We ran r2SCAN meta-GGA on a pair of La_Pd and Pd_La antisite defects in hexagonal La$_7$Pd$_3$ in P6$_3$mc (charge: 0) (remark: ends as another defect, in which an exchanged atom lies far from the site that it was given) and found that its energy to exchange two nearby atoms is 1.82 eV.

When the (011) surface plane of orthorhombic La$_3$InTe$_2$ in Immm (top layer Te, then La and Te) is calculated with r2SCAN+rVV10, the work function is 4.36 eV.

We ran r2SCAN with HSE06 band edges on a substitutional Si impurity at the N site in hexagonal MgCN$_2$ in P6$_3$/mmc (remark: further charges may be stable) and found that its emission width at 300 K (electron capture at charge 0) is 0.65 eV.

We ran HSE06 hybrid DFT on the (210) surface plane of cubic Ba$_2$MgSeO$_6$ in Fm$\bar{3}$m (top layer a half layer of Ba$_2$O$_2$, then O, from the bulk band edges) and found that its electron affinity is 2.96 eV.